compound	symmetry	case	functional	result
PPdTe	Cm	-	DFT (LDA)	a-axis lattice constant 6.905 Å; unit-cell parameter b 3.630 Å; c-axis lattice parameter 4.605 Å; density ρ 7.640 g/cm3; ⟨d_NN⟩ 2.461 Å; interaxial angle β in the conventional cell 93.65 degrees
O4TiW	I-4m2	ε_biax = -1.5% in the (001) plane	DFT (LDA)	near-Fermi-level density of states (DOS, window half-width ≈ 0.2 eV) 0.254 states/eV per atom; E_strain 12.78 meV/atom; mean in-plane normal stress in the tension-positive convention -13.17 GPa